Computed values

Calculations on InBNP (P3m1) with DFT-r2SCAN (remark: doubtful: the gap is so narrow that the bands may be crossed or inverted) yield a calculated minimum direct energy gap of 0.062 eV. Calculations on C₆Cr₃Pr₄ (R3̄m) with DFT-PBE yield an E_form of 0.52 eV per atom. Calculations on GaBSb2 (P3m1) with DFT-r2SCAN yield a N(E) within ~0.2 eV of EF of 0.059 states/eV per atom. With DFT (LDA), we obtain for Ru₃Ta (Pm3̄m) (+1% uniaxial strain along [110]) a N(E) within ~0.2 eV of EF of 1.068 states/eV per atom and a mean Fermi velocity ⟨vF⟩ of 5.014 10⁵ m/s. With DFT (LDA), we obtain for HMnSe₂ (Cmcm) a N(E) within ~0.2 eV of EF of 0.501 states/eV per atom, a spin polarisation near the Fermi level of 6.76 % and a largest atomic spin magnetic moment of 3.713 Bohr magnetons. With rev-vdW-DF2, we obtain for WSnS4 (P-3m1) an E_form of -0.43 eV per atom. Calculations on AlAs₄In₅Sb₂ (Pmm2) with WC (remark: doubtful: it includes the strain energy of another functional's geometry) yield an E_form of -0.18 eV per atom. With r2SCAN+rVV10, we obtain for FeMn₂NbO₆ (R3) (remark: not the ground state) a calculated Eg of 0.00 eV.